First-principles data

* orthorhombic intermetallic Ti2AlSn3 (space group Amm2): r2SCAN real part of the dielectric function at 633 nm 11, absorptive part ε_2 of the complex permittivity for 633 nm light 23
* Ca2MgCu6 (space group P-3m1): r2SCAN bulk modulus B 65 GPa